| crystal | symmetry | functional | remark | energy of formation [eV per atom] |
|---|---|---|---|---|
| Rb2TaF2Br4 | C2/m | vdW-DF2 | doubtful: it includes the strain energy of another functional's geometry | -2.27 |
| CaMg2CdTeSe3 | Immm | DFT (r2SCAN) | - | -1.29 |
| Hf2Te3 | R-3 | MS-PBEl | doubtful: it includes the strain energy of another functional's geometry | -0.77 |
| Ta2WCo9 | P-3m1 | PET-OMat-S (machine-learned potential) | - | -0.18 |
| HfNbS2Te2 | P2/m, monoclinic | rVV10 | - | -0.98 |
| MgNb2S4 | Pnnm, orthorhombic | r2SCAN+rVV10 | - | -1.53 |
| Pt4Au3 | R-3m | PET-OMat-S (machine-learned potential) | - | 0.01 |
| RbBeI3 | C2/m, monoclinic | hybrid DFT (HSE06) | - | -1.16 |
| Zr3FeAl3Si2 | P-62m, hexagonal | DFT (r2SCAN) | - | -0.64 |
| Sc8Pt4Cu2ZnCd | P2/m | DFT (r2SCAN) | - | -0.86 |
| Mg3PtAu2 | P4/mmm, tetragonal | hybrid DFT (HSE06) | doubtful: it includes the strain energy of another functional's geometry | -0.71 |
| CoPtNiSi3 | R3m, rhombohedral | rMS-RPBEl | doubtful: it includes the strain energy of another functional's geometry | -0.33 |
| Cs2HgSnTe4 | I-42m | hybrid DFT (HSE06) | - | -0.70 |
| ScRhAu2 | I4/mmm, tetragonal | DFT (PBEsol) | - | -0.66 |
| Lu5Sc3C6 | P1, triclinic | DFT (PBEsol) | - | -0.45 |
| Nb3TaCo4Si4 | Pmm2, orthorhombic | DFT (r2SCAN) | doubtful: it includes the strain energy of another functional's geometry | -0.25 |
| Sc2Hf2N3 | C2/m | DFT (PBEsol) | - | -1.78 |
| VCoNi2Si5 | Imm2, orthorhombic | r2SCAN+rVV10 | - | -0.42 |
| MgPd6Ga8 | R-3, rhombohedral | SevenNet-l3i5 (machine-learned potential) | - | -0.57 |
| YPd2Si2 | I4/mmm, tetragonal | r2SCAN+SOC | - | -0.99 |
| Mo4N3 | Imm2, orthorhombic | hybrid DFT (HSE06) | - | -0.36 |
| Mo3WO6 | R3, rhombohedral | hybrid DFT (HSE06) | doubtful: it includes the strain energy of another functional's geometry | -1.67 |
| BaAgBiS3 | P2_1/m, monoclinic | hybrid DFT (HSE06) | - | -0.98 |
| ScRhGe | P-62m | SevenNet-l3i5 (machine-learned potential) | - | -1.01 |